Simulation summary

| Crystal | Space group | System | Method | Result |
|---|---|---|---|---|
| triclinic aluminum orthovanadate (AlVO4) | P-1, #2 | Al_V center, site 2i at 0.2 0.1 0.84 | DD-RSH-CAM | transition level above valence band (-1/-2) 3.70 eV; transition level below conduction band (-1/-2) 2.92 eV |
| monoclinic Cr2Ag2GeS6(010) surface | C2/m, #12 | terminated by AgCr over 2 S, from the bulk band edges | DFT-r2SCAN | electron affinity 4.42 eV |